formula & symmetry & case & functional & remark & result \\
\hline
fluorinated w-ZnO(10-10) (11.9 F/nm²) & - & ligand transfer F* + TaCl5 → Cl* + TaFCl4, which hands Cl to a top Zn atom (originally bonded to 4 F and 1 O), surface area of 1.34 nm² per cell & RPBE//r²SCAN+rVV10 & not checked against measurements; the surface is metastable, as it has a lower form & binding energy of the reactant on the surface before reaction (negative if bound) 0.04 eV; ΔE$_{rxn}$ (separated reactants → separated products) -0.72 eV; energy of the adsorbed products relative to the separated reactants, before desorption -0.17 eV; energy of the desorbed gaseous product relative to its adsorbed state -0.55 eV \\
2H-MoS$_2$ & No. 194 & pair made of a vacant Mo site and P on the S site, 2H polytype, experimental lattice constants, charge state -3 & r2SCAN & - & net Bader charge of one sulfur atom located 2.1 Å from the centre of the defect -0.65 e; mean Bader charge on 2 S atoms at 2.5 Å from the defect centre -0.59 e; mean Bader charge on 2 Mo atoms at 2.5 Å from the defect centre 1.11 e; mean Bader charge on 2 S atoms at 3.4 Å from the defect centre -0.67 e; mean Bader charge on 2 Mo atoms at 3.5 Å from the defect centre 1.24 e; mean Bader charge on 2 S atoms at 3.6 Å from the defect centre -0.64 e \\
amorphous InGaZnO$_4$ with a surface OH density of 6.9 nm⁻² & - & band of the rock of CH3 bonded to Si (the higher in wavenumber of 2 such; 2 modes per cell) at the reacting site after the step O-H* + O-SiMe2(NMe2)* → (O)2SiMe2* + HNMe2 (earlier: SiMe2(NMe2)2 binds at O-H and loses NMe2 as HNMe2), in-plane cell area of 1.2 nm² & PBEsol & such values missed their lab check in r2SCAN+rVV10; one small patch, and a learned potential made the glass; the product may have lower forms & intensity-weighted ⟨ν̃_harm⟩ 802 cm-1 \\
clean GaN(11-20) & - & neutral S atom on N's site, 1.14 nm² cell & r²SCAN+rVV10 & - & mean bond distance from S in the top atomic layer to neighbouring host atoms 2.32 Å; bond length averaged over all bonds from a second-atomic-layer S atom to the host lattice 2.32 Å; d$_{mean}$ of the S–host bonds, S in the 3rd atomic layer 2.27 Å; mean length of the S atom's bonds to the host in the fourth atomic layer 2.27 Å; mean host–S bond length, layer 5 2.26 Å \\
a 6-atom Co cluster on bare hexagonal La2O3(0001) & - & lowest form found, unreacted with the surface & rev-vdW-DF2 & the same calculation in r2SCAN+rVV10 missed its lab check & binding energy per atom relative to isolated adatoms (positive = bound) 1.96 eV; E$_{detach}$ (one atom to an isolated adatom) 2.48 eV; ΔE per atom relative to bulk metal 1.71 eV; E$_b$ = (E$_{slab}$ + n E$_{atom}$ − E$_{cluster}$/slab)/n 3.46 eV; energy to split into supported clusters of 4 and 2 atoms 2.35 eV; energy to split into supported clusters of 3 and 3 atoms 2.11 eV \\
amorphous indium gallium zinc oxide with an atomic ratio of In:Ga:Zn = 1:4:1 & - & Ga atom (bonded to 5 O at 1.89 to 2.02 Å), pristine structure from quench run 3 & r²SCAN with semicore states & such values missed their lab check; a learned potential made the glass & ⁷¹Ga quadrupolar coupling constant C_Q -13.2 MHz \\
ordered Hf$_{0.5}$Zr$_{0.5}$O$_2$ & No. 4 & interstitial Co atom, ordered alloy & HSE06 & a lower state may be missing; this method missed its lab check on levels & luminescence band width at room temperature for capture of an electron by the defect with charge +2 0.63 eV \\
amorphous Ga-Zn mixed oxide with a molar Ga-to-Zn ratio of 1:2 & - & O atom (bonded to 1 Ga and 2 Zn; 3.72 Å from the defect) at interstitial H (charge -1; as H on metal; nearest metals Ga at 1.6 Å, Zn at 2.9 Å, Zn at 3.1 Å, Ga at 3.2 Å and Zn at 3.4 Å) & HSE06 on r²SCAN geometries & such values missed their lab check; a learned potential made the glass; usually not the lowest form at this charge; the sign means little, as η is near 1 & ¹⁷O quadrupole coupling constant (C_Q) 5.26 MHz \\
GaAlAs$_2$ (P-4m2) containing 1.4×10²¹ Cd atoms/cm³ in place of 12.5% of the Al atoms & - & chemically ordered alloy, periodic neutral impurities, r2SCAN lattice of the undoped host, spin-orbit coupling neglected & r2SCAN & not checked against measurements & Fermi energy below the valence band edge for jellium doping of the pure host to the same hole density 0.285 eV \\
Rh & No. 225 & cleavage along a (111) plane doped with W at Rh sites, Γ_W = 4.0 nm⁻² (1 per 4 primitive 2D cells), cell charge q = 0, cleaved between atomic planes spaced by 2.19 Å & r2SCAN & r2SCAN probably overstates the clean faces' magnetism & ideal work of separation (rigid, fully separated) 5.089 J m-2 \\
Pca2₁ HfO$_2$:N (3.12% anion-site substitution, 1.56% of O sites vacant for charge compensation) & - & 0% biaxially strained (001) film, modeled with a cell of Hf$_{32}$O$_{61}$N$_2$ & r²SCAN+rVV10 & not checked against measurements & mean static relative permittivity at constant strain 20.8; ε$_{zz}$^S (static, z along the film normal) 21.6; average ion-clamped dielectric constant ε$_∞$ 4.80; ε$_{11}$^S (static, a = long axis) 18.8; clamped static relative permittivity along b 21.9; static dielectric constant along the polar c axis at fixed strain 21.6 \\
(V_N + S) near the interface of GaN(0001) with overlying Al$_2$O$_3$ & - & interface 1 (Al$_2$O$_3$ on Ga-polar GaN(0001)), 1.5 Å into the GaN & HISS & one site in one model; the defect moves or rebonds away from this site; includes a wider rearrangement of the stack; a lower state of another sort isn't counted; not checked against measurements & energy released on binding a free S atom when E$_F$ lies at the top of the GaN valence band 0.59 eV \\
N$_2$/In$_{0.5}$Ga$_{0.5}$As(110), clean surface & - & molecularly adsorbed at 0.69 per nm² & rev-vdW-DF2//r²SCAN+rVV10 & the same calculation in r2SCAN+rVV10 missed its lab check; the alloy is an ordered stand-in & adsorption energy (negative if bound) -0.13 eV \\
reaction Al(CH3)* → Al* + CH3* on Al/Co-terminated CoAl(110) precovered with 7.7 Al(CH3) per nm² & - & in-plane cell area 0.91 nm² & RPBE//rev-vdW-DF2 & this method puts whole depositions too far uphill & reaction energy at infinite separation of the adsorbed species 2.08 eV \\
β-Si3N4(0001) with 6.0 NH2 and 6.0 NH per nm² & - & band of the bend of NH bonded to two Si (mixed with the rock of NH2 bonded to Si; the lower in wavenumber of 2 such; one mode per cell) at the reacting site before the step N-MoF5* + N2H4 → N-MoF4(NHNH2)* + HF (earlier: MoF6 binds at N-H and loses F as HF; one surface proton had also moved), 1.5 nm² cell & r²SCAN+rVV10 & such values missed their lab check in r2SCAN+rVV10 & harm. freq. 807 cm-1 \\
orthorhombic Pca21 HfO$_2$ in which La atoms clustered next to one another take 12.5% of the metal sites and 3.12% of the O atoms are removed to balance the charge & - & unstressed, Hf$_{28}$La$_4$O$_{62}$ simulation cell, uniform polarization switching through a tetragonal intermediate structure & r²SCAN+rVV10 & not checked against measurements; the polar phase is strongly distorted & energy barrier for polarization reversal 16.5 meV per formula unit; energy difference between the reversed and initial states at fixed dopant positions 0.2 meV per formula unit; spontaneous polarization P$_s$ (half the switched charge along c) 38.9 μC cm⁻² \\
Co(0001) (clean surface) & - & Al atom (in AlCl2; bonded to 2 Cl, and to 3 Co of the surface) of the adsorbed product of the step AlCl3 → AlCl2* + Cl*, surface coverage 1.19 nm⁻² & r²SCAN ΔSCF on r²SCAN+rVV10 geometries & not checked against measurements; the product may have lower forms & shift in Al 2p3/2 core ionisation energy (binding energy plus adsorbate-free surface work function) relative to aluminum attached to 3 Cl in AlCl$_3$ gas -4.10 eV; initial-state Al 2p3/2 binding energy shift (vs. Al bound to 3 Cl in gaseous AlCl$_3$, work function of the adsorbate-free surface added) -0.79 eV; final-state (FS) term of the Al 2p3/2 CLS (ref. Al bound to 3 Cl in AlCl$_3$ gas, adsorbate-free surface WF added) -3.31 eV \\
*PtF$_4$ → *PtF$_3$ + *F over Pt(111) & - & - & harmonic transition-state theory on RPBE//rev-vdW-DF2 & - & log10 k$_{fwd}$ (s⁻¹) at 200 °C 5.6; log10 k$_{fwd}$ (s⁻¹) at 300 °C 6.9; log10 k$_{fwd}$ (s⁻¹) at 400 °C 7.8; log10 of the reverse rate constant in s⁻¹ at 300 °C, per site at unit coverages 5.5 \\
Si$_2$CN$_4$ & No. 41 & W on the Si site, chemical potentials referenced to the elemental phases & HSE06 & a hybrid suits this metal reservoir poorly; not checked against measurements & ΔE$_f$(q = -2) with the Fermi energy at the VBM 13.83 eV; ΔE$_f$(q = -3) with the Fermi energy at the VBM 18.94 eV; ΔE$_f$(q = -4) with the Fermi energy at the VBM 24.59 eV \\
amorphous In-Ga mixed oxide with a molar In-to-Ga ratio of 2:1 & - & O atom (bonded to 3 In and 1 Ga; 2.81 Å from the defect) at interstitial H (charge -1; as a hydroxyl; nearest metals Ga at 2.4 Å, In at 2.7 Å, In at 2.8 Å, Ga at 2.8 Å and In at 3.0 Å) & r2SCAN & such values missed their lab check; a learned potential made the glass; it may ionize in a larger cell; metals trap two of the electrons, and in HSE06 such forms are almost never as stable as charge +1 & ¹⁷O quadrupole coupling constant (C_Q) 2.24 MHz; asymmetry η$_Q$ of the quadrupole coupling tensor 0.30 \\
zinc-blende GaP & F-43m & Cd on Ga's site next to Mg on Ga's site, in its lowest form at each charge & DD-r²SCAN & the pair may not be bound; not checked against measurements & relaxation volume in charge state -2 with the Fermi level at the valence band maximum 16.7 Å^3; charge-state -2 relaxation volume, Fermi level pinned to the conduction band edge 22.4 Å^3; biaxial strain coefficient of the defect formation energy ((001) plane, tensile positive), lowest value over all orientations, charge state -2, Fermi energy at the valence-band edge -115 meV/%; maximum dE_f/dε over defect orientations for biaxial tensile strain in the (001) plane, q = -2, E$_F$ at the VBM -94 meV/%; rate of change of the formation energy with uniaxial-stress tensile strain along [110], q = -2, Fermi energy at the valence band edge, lowest value over orientations -57 meV/%; strain coefficient of the formation energy (tension positive) for uniaxial loading along [110] with free lateral relaxation, most positive over orientations, charge -2, Fermi level at E$_V$ -41 meV/% \\
zinc-blende InP & F-43m & In on P's site, charge +4, atom: P with 5 In at 2.56 to 2.88 Å, 2.9 Å from the defect & r²SCAN ΔSCF & such values missed their lab check, which had only other elements; one k-point can split like atoms by about 0.3 eV & P 2p core-level shift (CLS) referenced to the ideal bulk crystal 1.16 eV; initial-state P 2p binding-energy shift with respect to the pristine crystal 1.29 eV; ΔE$_B$(P 2p) due to final-state effects (vs. the pristine host) -0.13 eV \\
Ni3Si & Pm-3m & Ag migration by the interstitial mechanism & RPBE on r²SCAN geometries & not checked against measurements & activation energy for migration in three dimensions 1.46 eV; formation energy of the highest transition state for Ag migration, referenced to bulk Ag 6.03 eV \\
Ru & No. 194 & C_i–P_Ru defect pair, supercell of 96 sites, d$_{pair}$ = 1.71 Å, no host neighbors in common, CN(C–Ru) = 3 & r2SCAN & - & relaxation volume change ΔV$_{rel}$ on pairing 0.7 Å^3; maximum host-atom displacement 0.09 Å; net Bader charge of carbon -1.16 e; shortest carbon-ruthenium distance 1.97 Å; net Bader charge of phosphorus 0.64 e; shortest phosphorus-ruthenium distance 2.26 Å \\
Ir & No. 225 & atomic H_ads on the (111) face, non-reconstructed (332) vicinal, 12.5 Å terraces separated by close-packed type-B steps with triangular microfacets, H at the step in 2-fold coordination with edge Ir, H–H spacing 8.1 Å along the step & PBEsol & converged only to about 0.04 eV & ΔΦ relative to the clean surface 0.11 eV \\
fully hydrogen-passivated diamond(111) surface, one H on every top C & - & surface C atom (bonded to 3 C, and to Hf of the adsorbate; 0.1 Å above the adsorbate-free surface's top heavy atom) beside the adsorbed product of the step C-H* + Hf(NMe2)4 → C-Hf(NMe2)3* + HNMe2, surface coverage 1.14 nm⁻² & r²SCAN+rVV10 & the product may have lower forms & C-C bond distance 1.55 Å; bond length between surface C and adsorbate Hf 2.47 Å \\
ScF$_3$ (bulk) & Pm-3m & etch reaction ScF3(s) + 3 CH3SH(g) → Sc(SCH3)3(g) + 3 HF(g) & RPBE//r²SCAN+rVV10 & only r2SCAN+rVV10 has a lab check's verdict & total reaction energy per atom removed 5.53 eV \\
hydroxylated α-Al$_2$O$_3$(0001) surface with 15.3 bridging OH groups per nm² & - & Cl atom (bonded to Al; accepting an H bond from O; Cl-Al 2.19 Å; one of 3 alike) of intact adsorbed Al2Cl6, surface coverage 0.73 nm⁻² & PBEsol ΔSCF on r²SCAN+rVV10 geometries & not checked against measurements; partly dissociated, with a bond stretched by over 18% & Cl 2p3/2 core-level shift (CLS) from the line of Cl bound to Al in gas-phase Al$_2$Cl$_6$ -3.92 eV \\
dissociation of adsorbed SiH$_2$I$_2$ into adsorbed SiH$_2$I and adsorbed I on the Si-terminated (111) surface of NiSi$_2$ precovered with 6.1 I per nm² & - & in-plane cell area 1.15 nm² & RPBE//rev-vdW-DF2 & the reactant is unbound in this method, so this means little & intrinsic activation energy of the surface step, from the adsorbed reactant 1.48 eV \\
α-cristobalite SiO2(101) with 4.9 single silanols per nm² & - & etch step (*O)3SiF + HF(g) + NH3(g) → (*O)2SiF2 + *OH + NH3(g) (HF breaking the Si-O back bond, with NH3 as the proton's relay), 1.63 nm² cell & r²SCAN+rVV10 & this method missed its lab check on barriers & activation energy from the adsorbed state 1.12 eV; energy of the transition state relative to the isolated reactants -0.55 eV; reverse activation barrier relative to an intermediate 0.41 eV \\
monoclinic ZrO$_2$ & No. 14 & pair made of Y on the Zr site and N on the O site, charge -1, spin 1/2, on the O site with 4 Zr at a mean 2.21 Å, about C1 symmetry, nucleus: Zr with 6 O at 2.07 to 2.25 Å and 1 N at 2.25 Å, 2.25 Å from the atom with the most spin & HSE06 & this charge is never the stable one; the isotropic part is numerically unsure by about 3 MHz; the isotropic part lacks core polarization & zirconium-91 principal hyperfine coupling (smallest in magnitude) 9.38 MHz; zirconium-91 principal hyperfine coupling (intermediate in magnitude) 10.1 MHz; ⁹¹Zr hyperfine interaction tensor eigenvalue of greatest magnitude 12.0 MHz \\
Ti$_2$AlC & No. 194 & W on the Al site & RPBE on r²SCAN geometries & not checked against measurements & dissolution energy of W with elemental bulk W and Al as reference states 2.43 eV \\